Simulation summary

| Formula | System | Theory | Length of the breaking Pt–C bond [Å] | Breaking-bond Pt-C MBO | Length of the breaking H–N bond [Å] | Breaking-bond H-N MBO | Length of the forming Pt–N bond [Å] | Mayer bond order of the developing platinum–nitrogen bond |
|---|---|---|---|---|---|---|---|---|
| the transition state of the gas-phase protolysis Pt(CH3)(NH2)2Cp + NH3 → Pt(NH2)3Cp + CH4 | singlet path | ωB97X-D3(BJ) | 2.30 | 0.49 | 1.44 | 0.30 | 2.08 | 0.65 |